{"formula": "Al at the Σ5 (210)[001] symmetric tilt grain boundary in fcc Cu", "case": "1.17 solute atoms per nm²", "xc": "DFT (PBEsol)", "remark": "the same calculation in r2SCAN missed its lab check", "segregation energy from its most stable site in bulk Cu (negative if bound) (most stable site) [eV]": -0.20}